| compound | system | method | remark | O K-edge XAS peak position (5th of 5 peaks) [eV] |
|---|---|---|---|---|
| amorphous InGaZnO4 (cooled at 3 K/ps) | O atom (neighbours Ga at 1.91 Å (which has 5 O), In at 2.07 Å (5 O), In at 2.12 Å (5 O); 2.42 Å from the defect) at an O vacancy (charge +2; the missing O was bonded to 3 In and 1 Zn; nearest metals In at 2.2 Å, In at 2.3 Å, In at 2.6 Å, Zn at 2.7 Å and Ga at 3.1 Å), 1 eV broadening, energy scale calibrated to ZnO's measured peak | LAK with a full core hole on r2SCAN geometries | such values missed their lab check; a learned potential made the glass | 547.1 |
| a-InGaO (In:Ga = 3:1) | O atom (neighbours Ga at 1.86 Å (which has 4 O), Ga at 2.09 Å (6 O), In at 2.19 Å (6 O), In at 2.40 Å (6 O)), defect-free, quenched sample 6, rearranged to a lower-energy structure, broadened by 1 eV, energy axis aligned to the experimental ZnO peak | r2SCAN with half a core hole | such values missed their lab check; a learned potential made the glass | 546.0 |